Task: estimate the TM result for a substitutional N impurity at the C site (next to 4 Si) in Ta2TiSi2C5 in #156 (1 in 15) (remark: doubtful: it includes the strain energy of another functional's geometry).
Answer: energy of substitution -1.17 eV

Q: What does HSE give for a substitutional Re impurity at the Ge site in chalcopyrite ZnGeP2 in #122 (1 in 8)?
A: The energy of substitution is 1.73 eV.

Q: What does vdW-DF give for W substituting for Nb (site 3 of 5) in Nb2AsP in C2 (1 in 16) (remark: doubtful: it includes the strain energy of another functional's geometry)?
A: The energy of substitution is 1.50 eV.

Task: estimate the rVV10 result for P substituting for S in SnS in P21/m (1 in 16).
Answer: energy of substitution 1.90 eV

Task: estimate the GGA-PBEsol result for a substitutional Fe impurity at the Cu site in GeCu2O4 in #15 (1 in 8) (remark: doubtful: it relaxed to a cell whose proportions differ from the given one's by over 8%).
Answer: energy of substitution -0.96 eV

Task: estimate the r2SCAN+D3(BJ)-ATM+SOC result for Ge substituting for As in In6P3As2Sb in P1 (1 in 6) (remark: doubtful: it includes the strain energy of another functional's geometry).
Answer: energy of substitution 1.45 eV

Task: estimate the HSE result for a substitutional La impurity at the U site in C15 UIr2 (1 in 8) (remark: doubtful: it includes the strain energy of another functional's geometry).
Answer: energy of substitution 0.18 eV

Q: What does HSE give for a substitutional Ga impurity at the Co site in RhCoAl2 in #225 (1 in 8)?
A: The energy of substitution is 2.40 eV.

Task: estimate the r2SCAN+rVV10 result for a substitutional Sr impurity at the K site in K2AgCuTe2 in #187 (1 in 8) (remark: doubtful).
Answer: energy of substitution 0.07 eV

Q: What does vdW-DF-cx give for a substitutional Fe impurity at the Al site in γ-TiAl in #123 (1 in 16) (remark: doubtful: it includes the strain energy of another functional's geometry)?
A: The energy of substitution is 0.56 eV.

Q: What does r2SCAN+SOC give for a substitutional Al impurity at the Sn site (site 5 of 5) in Zr4NbNi5Sn5 in #160 (1 in 15) (remark: doubtful: it includes the strain energy of another functional's geometry)?
A: The energy of substitution is 0.13 eV.

Task: estimate the r²SCAN result for Mn substituting for Fe in FeAl2 in Fddd (1 in 16) (remark: doubtful).
Answer: energy of substitution -1.87 eV

Task: estimate the HSE result for a substitutional Lu impurity at the Ti site in tetragonal SrTiO3 (1 in 8) (remark: doubtful: it includes the strain energy of another functional's geometry).
Answer: energy of substitution 3.58 eV

Task: estimate the AM05 result for a substitutional Bi impurity at the Sb site (site 1 of 2) in Zn2Sn2AsSb3 in #5 (1 in 12) (remark: doubtful: it includes the strain energy of another functional's geometry).
Answer: energy of substitution 0.27 eV

Task: estimate the r²SCAN result for a substitutional vanadium impurity at the Ge site in α-PbO2-type GeO2 (1 in 8).
Answer: energy of substitution -2.27 eV

Task: estimate the PET-OMat-S (machine-learned potential) result for a substitutional Ge impurity at the As site (site 2 of 4) in In3B2As4Sb in #1 (1 in 16).
Answer: energy of substitution 0.89 eV